DFT results

* ordered Mg0.25Cd0.75S (space group R3m), ε = +2.4% along [0001], all other strain components zero: DFT (PBEsol) conduction-band effective mass 0.15 m_e
* ordered Sn0.125Si0.375Ge0.5 (space group P3m1), +3.6% (0001) biaxial strain: DFT (PBE) unit-cell edge length a 4.203 Å, c 26.58 Å, crystal density 4.032 g cm⁻³, mean NN distance 2.494 Å, shortest bond length from Sn to its first coordination sphere 2.629 Å, maximum first-shell Sn–neighbour separation r_max 2.692 Å
* Ge1 O4 Ti1 (space group Pmn21), in the SnGeO4 lattice: DFT (PBE) theoretical energy band gap 1.26 eV
* HfCoNiSi2 (space group P42/mmc): DFT (r2SCAN) density of electronic states g(E) within roughly 0.4 eV on either side of the Fermi level 0.406 states/eV per atom, spin polarization near the Fermi level 7.07 %, max. atomic spin moment ms 0.883 μB
* zinc-blende Si0.5Sn0.5: PET-OMat-S (machine-learned potential) relative total energy (I-4m2 phase taken as zero) -234.9 meV/atom
* FeSi-type RuSi (space group P213), +1.2% biaxial strain in the (001) plane: DFT (LDA) cell volume per atom 12.9 A^3/atom
* Zr2Ti3N5 (space group C2/m): DFT (PBE) shortest bond length from Ti to its first coordination sphere 2.116 Å, maximum first-shell Ti–neighbour separation r_max 2.229 Å
* Cr1 Mo1 Ru6 (space group Pmm2), in the CrMoNi6 lattice: DFT (PBEsol) density of electronic states g(E) within roughly 0.2 eV on either side of the Fermi level 0.794 states/eV per atom